DFT results

Task: estimate the DFT-r2SCAN result for a (102)-oriented FeB-type thorium monosilicide surface.
Answer: work function 3.48 eV

Task: estimate the DFT-r2SCAN result for a (11-24)-oriented hexagonal dinickel silicide surface (no spin).
Answer: work function 4.93 eV
In the lab, Ni2Si (Pnma) shows a work function of 4.9 eV.

Q: What does DFT-r2SCAN give for a (11-1)-oriented TiZn8Mg18O27 surface (R-3m, No. 166)?
A: The work function is 2.31 eV.

Task: estimate the DFT-r2SCAN result for the (102) surface of Er4Cu5P7 (I-42m).
Answer: work function 4.23 eV

Task: estimate the DFT-r2SCAN result for the (010) surface of Hf2CuSi4 (Cmcm).
Answer: work function 4.21 eV

Q: What does DFT-r2SCAN give for a (102)-oriented Hf5Si4 surface (P4_12_12, No. 92)?
A: The work function is 3.98 eV.

Task: estimate the DFT-r2SCAN result for a (331)-oriented GaAgY2 surface (Fm-3m, No. 225).
Answer: work function 3.30 eV

Task: estimate the DFT-r2SCAN result for a (31-1)-oriented Zn2Ti4O surface (C2/m, No. 12).
Answer: work function 3.92 eV

Q: What does DFT-r2SCAN give for a (11-21)-oriented Al2Pt3Sr surface (P6/mmm, No. 191)?
A: The work function is 3.96 eV.

Q: What does r2SCAN+rVV10 give for a (130)-oriented Sn4In2NiSc2 surface (Cmmm, No. 65) (no spin)?
A: The work function is 4.32 eV.

Q: What does DFT-r2SCAN give for a (001)-oriented AlPd5P surface (P4/mmm, No. 123)?
A: The work function is 5.32 eV.

Task: estimate the DFT-r2SCAN result for the (211) surface of NbMo (Pm-3m).
Answer: work function 3.87 eV